r2SCAN predicts that Cs3RhCl6 (#148) has an enthalpy of formation of -1.7 eV atom⁻¹.
AM05 gives V3Zn (#221) an atomic volume of 13 Å³/atom.
PBEsol predicts that Pt5Ni3 (Cmmm) (spins alternating (100) planes) has an atomic volume of 13 Å³/atom.
v2-sregTM gives Sr2LuInTe4 (#10) (external pressure of 3 GPa) a computed VBM–CBM gap of 0.0 eV.